Calculated properties

Q: What does DLPNO-CCSD(T)/CBS//B3LYP-D4 plus ωB97M-V/SMD solvation give for the aqueous cleavage of the Si-O bond of SiF3-OSiH3 (a cluster model of SiO2) by OH⁻ (4 further explicit waters, etchant at 1 mol/L, associative path) (remark: this method missed its lab check)?
A: The activation free energy at 25 °C (largest rise from the reactants or any earlier minimum) is 77.1 kJ/mol and the log10 of the pseudo-first-order Eyring rate constant per bond in s⁻¹ at 25 °C and 1 mol/L etchant is -0.7.

Task: estimate the HSE06 on r2SCAN+rVV10 geometries result for HfO2 in the orthorhombic Pbcn structure with 6.25% Sc on the cation sublattice and 1.56% charge-compensating vacancies on the O sublattice (Hf30Sc2O63 SQS supercell, one configuration, matched to the polar phase's (001) plane at -2% biaxial strain, own lowest-energy orientation) (remark: not checked against measurements).
Answer: calculated bandgap energy (counting any defect levels) 5.41 eV

Q: What does r2SCAN molecular dynamics give for the recoil ejection of Cl from the surface of Si0.5Ge0.5(100) (2×1), H-capped on every dimer atom, with 0.8 nm⁻² of the H exchanged for Cl (outermost Cl atom with 1 Cl-Si bond to the surface, 4.978 eV recoil along the outward surface normal, 1.22 nm² cell, 0 K, single trajectory)?
A: The outward normal displacement of Cl at t = 10.2 fs is 0.51 Å, the outward normal displacement of Cl at t = 22.52 fs is 1.04 Å, the outward normal displacement of Cl at t = 35.72 fs is 1.51 Å, the outward normal displacement of Cl at t = 53.32 fs is 2.00 Å and the outward normal displacement of Cl at t = 77.52 fs is 2.54 Å.

Q: What does DFT-PBEsol give for Hf0.75Zr0.25O2 in the orthorhombic Pbcn structure with 6.25% Al on the cation sublattice and 1.56% charge-compensating vacancies on the O sublattice (fully relaxed, single Hf23Zr7Al2O63 SQS) (remark: not checked against measurements)?
A: The total energy difference with respect to the polar Pca2_1 polymorph is 58.4 meV per formula unit.

Task: estimate the ωB97M-V/C-PCM//B3LYP-D4 result for Si–N bond cleavage by F⁻ in the silicon nitride cluster model Si(OH)3-NHSiH3 in aqueous solution (1 M etchant, 6 more waters treated explicitly, associative channel) (remark: this method missed its lab check).
Answer: ΔG(separated reactants → product complex) at 25 °C -15.1 kJ/mol

Task: estimate the LAK on r2SCAN geometries result for an In atom (bonded to 5 O at 2.01 to 2.51 Å) in amorphous ternary oxide containing indium and gallium in a mole ratio of 1 to 1 (no defects, quench #6) (remark: such values missed their lab check, which had only other elements; a learned potential made the glass).
Answer: C_Q(¹¹⁵In) -249 MHz

Q: What does PBEsol (partly with r2SCAN force constants) + T-matrix and Boltzmann transport give for a vacant Sb lattice site in B3 AlSb (charge state +1, free-carrier scattering neglected) (remark: the same calculation in r2SCAN missed its lab check on dopants that give free carriers; the defect's scattering is probably a little low; rough, as it's largely extrapolated to long waves; a lower structure may have been missed; this charge state may not be the stable one; rough, as an atom is too loosely held to be harmonic)?
A: The lattice thermal conductivity κL (300 K, 1e21 defects/cm³) is 3.45 W m-1 K-1.

Q: What does PBEsol on r2SCAN geometries give for one Fe interstitial in FSG (SiOF) with 7% F (in charge state +1, EF = (E_VBM + E_CBM)/2, averaged over the most favourable site per cell) (remark: not checked against measurements; the glass is a bond-switching model)?
A: The incorporation energy with respect to bulk Fe is 3.81 eV and the E_sol (ref. free Fe atom) is -1.85 eV.

Task: estimate the HSE06 on r2SCAN+rVV10 geometries result for GaN (wurtzite), Ca content 8.33% and Zr content 8.33% of cation sites ((0001)-oriented film at 0% epitaxial strain, biaxial, one Ga40Ca4Zr4N48 special quasirandom structure, uniform switching through the hexagonal layered (h-BN-type) phase).
Answer: calculated bandgap energy (at the transition state) 2.73 eV

Task: estimate the DFT-r2SCAN result for α-In2Se3-prototype monolayer AlInSe2Te (top to bottom Se-In-Te-Al-Se) (vs. polar structure (tetrahedral metal below), AbCaB phase with octahedral metals and centred middle anion, lattice relaxed separately) (remark: not checked against measurements).
Answer: energy relative to the polar phase 67.32 meV per 5-atom cell

Task: estimate the one-shot HSE06 on r2SCAN+rVV10 orbitals and geometries result for an unsupported (001) nanosheet comprising 6 cationic layers of t-Hf0.5Zr0.5O2 (P42/nmc) (indexed using lattice parameters 3.6, 3.6 and 5.2 Å, Hf planes alternating with Zr planes, 2 exchange(s) of type O → 2 F per 26 Å² on each of the two surfaces) (remark: not checked against measurements; it may have no barrier to the lower form; only metastable; the k-mesh can miss a band edge).
Answer: average bulk-based EA of the two surfaces 3.39 eV

Q: What does DFT-r2SCAN give for grain boundary diffusion of Co along the Σ7 (321)[-111] symmetric tilt boundary in fcc Cu (remark: this method missed its lab check)?
A: The activation energy for migration of the Co–vacancy pair on Cu sites along [-111] is 0.75 eV, the activation energy for migration of the Co–vacancy pair on Cu sites along [1-45] is 0.75 eV, the barrier to cobalt migration by an interstitial or interstitialcy mechanism along [-111] is 0.92 eV and the barrier to cobalt migration by an interstitial or interstitialcy mechanism along [1-45] is 0.92 eV.

Q: What does RPBE-D3//r2SCAN+rVV10 give for Si(OEt)4 adsorbed on bare GaAs(110) (0.74 intact molecules per nm²) (remark: the same calculation in r2SCAN+rVV10 missed its lab check)?
A: The Ead (negative values indicate attraction to the surface) is -0.85 eV.

Task: estimate the DFT-r2SCAN result for an O atom (bonded to 1 Ga and 2 Zn; 3.36 Å from the defect) at interstitial H (charge +1; as a hydroxyl; nearest metals Ga at 2.4 Å, Zn at 2.6 Å, Ga at 3.2 Å, Zn at 3.4 Å and Zn at 3.6 Å) in amorphous ternary oxide containing gallium and zinc in a mole ratio of 1 to 1 (remark: such values missed their lab check; a learned potential made the glass; includes a lasting rearrangement of the glass).
Answer: ¹⁷O NMR quadrupolar coupling parameter C_Q 4.39 MHz and quadrupolar asymmetry 0.72

Q: What does DFT-r2SCAN give for an O atom (bonded to 3 Ga; 2.60 Å from the defect) at interstitial H (charge -1; as H on metal; nearest metals Zn at 1.7 Å, Ga at 1.7 Å, Ga at 3.2 Å, Ga at 3.3 Å and Ga at 3.4 Å) in amorphous ternary oxide containing gallium and zinc in a mole ratio of 2 to 1 (remark: such values missed their lab check; a learned potential made the glass; usually not the lowest form at this charge; includes a lasting rearrangement of the glass)?
A: The ¹⁷O NMR quadrupolar coupling parameter C_Q is 5.73 MHz and the quadrupolar asymmetry is 0.21.

Task: estimate the r2SCAN+rVV10 result for the etch step (*Si)2(*SiH)SiH + F2(g) → (*Si)2SiHF + *SiHF (F2 breaking the Si-Si dimer bond; biaxially strained by -2%) on Si(100)-(2×1), with one H on each dimer atom (1.14 nm² cell) (remark: the molecule's second half may instead land elsewhere or escape).
Answer: Δμz per cell (surface with adsorbed products − initial surface, z pointing out of the surface) -0.22 e Å

Q: What does DFT-PBEsol give for Ag in Fm-3m (sheared along [-1-12] on (111), cell otherwise free to relax) (remark: the same calculation in r2SCAN missed its lab check; in r2SCAN an instability sets in before the peak)?
A: The theoretical strength in shear τth (first local maximum of the Cauchy stress) is 5.51 GPa.

Q: What does LAK on r2SCAN geometries give for an O atom (bonded to 2 Ga and 2 Zn; 2.86 Å from the defect) at an O vacancy holding one H (charge +1; as H on metal; the missing O was bonded to 3 In and 1 Zn; nearest metals Zn at 1.9 Å, In at 2.1 Å, In at 2.2 Å, In at 2.8 Å and Zn at 3.0 Å) in a-In–Ga–Zn–O with cation ratio In:Ga:Zn = 5:1:3 (remark: such values missed their lab check; a learned potential made the glass)?
A: The ¹⁷O NMR quadrupolar coupling parameter C_Q is 1.41 MHz.

Q: What does PBE0-D3(BJ)//ωB97X-D3(BJ) give for the gas-phase abstraction Si(CH3)3(N(CH3)2) + Cl → Si(CH2)(CH3)2(N(CH3)2) + HCl?
A: The enthalpy change of the reaction at 298 K is -12.8 kJ/mol.

Task: estimate the DFT-HSE06 result for the scandium-titanium pair (ScAl–TiAl) in wurtzite AlN in P6_3mc (charge 0, spin 1/2, about Cs symmetry, nucleus: Al with 4 N at 1.87 to 1.89 Å, 3.23 Å from the atom with the most spin, mean of 2 alike) (remark: the isotropic part lacks core polarization).
Answer: ²⁷Al isotropic hyperfine coupling constant 3.59 MHz and ²⁷Al anisotropic hyperfine constant b (A∥ = a + 2b) 0.57 MHz

Q: What does B3LYP-D4/C-PCM with no outer waters give for aqueous-phase [In(C2H3O2)3(H2O)3] (octahedral, singlet, ligand bound by 3 carboxyl O; ligand, in any protonation state: acetate)?
A: The distance from the most positive H to its bonded O atom is 0.972 Å, the vibrational zero-point energy is 595.1 kJ/mol and the CN_In is 6.

Task: estimate the r2SCAN-D4/SMD//B3LYP-D4 with 12 explicit outer waters result for the aqueous equilibrium [Ge(OH)5]⁻ + C2H6O2 ⇌ [Ge(C2H4O2)(OH)3]⁻ + 2 H2O (ligand, in any protonation state: ethylene glycol) (remark: not checked against measurements, and ωB97M-V/SMD's mean absolute error on binding constants is 2.5 log units).
Answer: log K at 25 °C 3.4

Task: estimate the DFT-r2SCAN result for a silicon vacancy close to the Si(001)/HfO2 interface (1.6 Å into the Si from interface 2, the lower (001) face of Si against HfO2, at a site bonded to 4 Si) (remark: one site in one model; the defect moves or rebonds away from this site; includes a wider rearrangement of the stack; not converged with the cell's size; a charge may be bound only by the small cell; the same calculation in HSE06 missed its lab check).
Answer: +1/-1 CTL with respect to the VBM of Si 0.59 eV

Q: What does DFT-HSE06 give for interstitial hydrogen near the interface of an Al2O3 layer on In-terminated InP(001) (0.3 Å into the InP from interface 2, the lower cation-terminated (001) face of InP against Al2O3, bonded to 1 O at charge +1, bonded to 1 O at charge -1) (remark: one site in one model; the H stays a proton, with its electrons on the stack's own atoms)?
A: The net spin magnetic moment in charge state 0 is 1 μB, the H–O bond length, the shortest bond of the H atom, in charge state 0 is 0.964 Å, the IAO charge of the H atom, charge state 0 is 0.38 e and the peak single-atom spin from Hirshfeld population analysis, on In, in the 0 charge state is 0.30 μB.

Task: estimate the rev-vdW-DF2 result for the band of the symmetric Si-O stretch of O bonded to two Si (mixed with the rock of CH3 bonded to Si; motion of the slab's own bonds; 2 modes per cell) at the reacting site after the step O-H* + O-SiMe2(NMe2)* → (O)2SiMe2* + HNMe2 (earlier: SiMe2(NMe2)2 binds at O-H and loses NMe2 as HNMe2) on a-SiO2 (4.1 OH/nm²) (slab model with a cell area of 1.5 nm²) (remark: not checked against measurements; one small patch, and a learned potential made the glass; the product may have lower forms; less sure, as it couples to atoms that were held).
Answer: IR intensity per cell with the field normal to the surface 8.1 km/mol

Task: estimate the r2SCAN+rVV10 with HSE06 band edges result for Ni on Bi's site in rhombohedral Bi2Te3 in R-3m (with the pure elements as reservoirs) (remark: not checked against measurements).
Answer: formation energy (EF = Eg/2) 1.15 eV and most stable charge state with the Fermi level at midgap -1 e

Q: What does r2SCAN+rVV10//rev-vdW-DF2 give for the splitting of surface-bound Si2H6 into adsorbed SiH3SiH2 and one hydrogen adatom on the silicon-terminated (110) face of Mo3Si precovered with 17.0 oxygen atoms per square nanometer (periodic surface cell of 1.35 square nanometres) (remark: the same calculation in rev-vdW-DF2 missed its lab check on clean surfaces' barriers; the layer has a lower arrangement that the search missed; the barrier may be too high, as the path starts above the reactants' lowest state; the surface itself rearranges; counts from the reactant's rearranged layer; the top may be too high, as its layer is in a higher form than the reactant's; the search may have missed a lower arrangement of the layer; may include a further rebuilding of the surface)?
A: The ETS − E(gas-phase reactant) is 4.00 eV.

Task: estimate the LAK on r2SCAN geometries result for GaP (F-43m) with C on 1.56% of the P sites (3.9×10²⁰ cm⁻³) (periodic array of neutral dopants, at the undoped r2SCAN lattice, no spin-orbit coupling) (remark: not checked against measurements).
Answer: doped-to-undoped band velocity ratio at the Fermi surface, corrected for supercell band folding 0.98, unfolded-band spectral weight at kF 99 %, carbon admixture in the band at the Fermi energy 1.5 % and pre-doping band weight on the replaced atom at EF 1.1 %

Q: What does G0W0@ωB97X-D3(BJ)//ωB97X-D3(BJ) give for gaseous Mg(EtCp)F (name: (ethylcyclopentadienyl)fluoromagnesium) (remark: not checked against measurements)?
A: The IE of occupied level 14, numbered from the top with degenerate levels merged is 20.7 eV, the IE of occupied level 15, numbered from the top with degenerate levels merged is 22.6 eV, the IE of occupied level 16, numbered from the top with degenerate levels merged is 25.0 eV, the IE of occupied level 17, numbered from the top with degenerate levels merged is 27.2 eV and the IE of occupied level 18, numbered from the top with degenerate levels merged is 33.7 eV.

Task: estimate the r2SCAN+rVV10 with PBEsol's Born charges and ε∞ result for a BaTiO3–BaZrO3 perovskite superlattice with (110) orientation (3 and 1 cation planes in turn, stress-free, space group Pmm2, pseudocubic axes a ≤ b, single domain at 0 K and fixed strain) (remark: this method missed its lab check; the cell is polar, so this may be a frozen ferroelectric's response).
Answer: εr (E ⊥ layers, between ±1 MV/cm) 122, ΔP⊥ at an out-of-plane field of 1 MV/cm 10.75 μC cm⁻² and stored energy density at an out-of-plane field of 1 MV/cm 4.92 J/cm³

Task: estimate the HISS result for the vacancy-fluorine pair (V_{Ga}–F_{i}) in wurtzite GaN in P6_3mc (spin-polarized, total moment 2 μB at charge state 0 and 1 μB at charge state -1) (remark: the same atoms are lower as another defect; the spin is unsure; this method missed its lab check).
Answer: trap level Et − Ev (0/−) 2.03 eV and trap depth Ec − Et (0/−) 2.03 eV

Task: estimate the harmonic transition-state theory on rev-vdW-DF2 result for the decomposition of surface-bound HCOOH to surface-bound COOH and H on Ru(10-15) with 8.9 coadsorbed O atoms per nm² (periodic surface cell of 1.35 square nanometres) (remark: this method missed its lab check on clean surfaces' barriers; the layer rearranges into a higher form than its reference, and a lower one may exist; the search may have missed a lower arrangement of the layer).
Answer: log10(kf/s⁻¹) at 200 °C 3.1, log10(kf/s⁻¹) at 300 °C 4.7, log10(kf/s⁻¹) at 400 °C 5.9 and lg(k_rev/s⁻¹) at 300 °C, site-normalised, unit coverages 7.3